First-principles data

formula, space group, method, volume [Å³ per atom]
Au2PbSb, Pmc21, DFT-PBEsol, 23